Calculated properties

Calculations on W on Hf's site next to a vacancy of O in monoclinic HfO2 (P21/c) (charge 0, spin 1, on the O site with 4 Hf at a mean 2.20 Å, about C1 symmetry, nucleus: Hf with 6 O at 2.06 to 2.19 Å, 3.32 Å from the atom with the most spin) with DD-PBE0 on HSE06 geometries (remark: hardly checked against measurements for such a metal; the isotropic part lacks core polarization) yield a ¹⁷⁷Hf Fermi contact hyperfine interaction of -15.4 MHz and a ¹⁷⁷Hf anisotropic hyperfine parameter b (A∥ = a + 2b) of -0.93 MHz.